DFT results

WMoO6 (P21) by mBJ → calculated minimum direct band gap 2.182 eV
Li₆CaCl₈ (Fm3̄m) by DFT-LDA → calculated minimum direct band gap 5.971 eV
LaLuAl₂O₆ (P4/mmm) by PBE0@PBE → calculated minimum direct band gap 5.855 eV
ScAl2N3 (Cm), -1.2% uniaxial strain along [100] by DFT (PBE) → calculated minimum direct band gap 3.488 eV
ordered MoSe₀.₅Te₁.₅ (P3m1), at a pressure of 2 GPa by PBE0@PBE → calculated minimum direct band gap 2.097 eV
ordered Cd₀.₈Hg₀.₂S (Imm2), +3% biaxial (001) strain at constant perpendicular cell length by DFT-LDA → calculated minimum direct band gap 0.356 eV
ordered W₀.₅Mo₀.₅Te₂ (P3̄m1), +1% [0001] uniaxial strain by HSE06@PBE → calculated minimum direct band gap 1.466 eV
ordered Sc₀.₈In₀.₂N (C2/m) by DFT (PBE) → calculated minimum direct band gap 1.352 eV
Y₂MgSe₄ (P3m1), at a pressure of 1.5 GPa by HSE06 hybrid DFT → calculated minimum direct band gap 1.430 eV
Li2NbBiO6 (R-3) by mBJ → calculated minimum direct band gap 2.277 eV
InGaAl₂P₄ (R3m), -2% isotropic strain within the (0001) plane by DFT (PBEsol) → calculated minimum direct band gap 1.396 eV
BiSbO₄ (bismuth antimonate) (Cmmm), lattice parameters set to BiVO₄ values by DFT (PBEsol) → calculated minimum direct band gap 1.898 eV
MgZn3Se4 (Pm) by PBE0@PBE → calculated minimum direct band gap 3.305 eV
ordered WSe₁.₂₅Te₀.₇₅ (P3m1), -1.2% isotropic strain within the (0001) plane by PBE+D3(BJ) → calculated minimum direct band gap 1.135 eV
Li₅SbO₅ (C2/m), +1.5% [001] uniaxial strain by HSE06@PBE → calculated minimum direct band gap 5.072 eV
NaLiTaNbO6 (R3) by PBE0@PBE → calculated minimum direct band gap 5.824 eV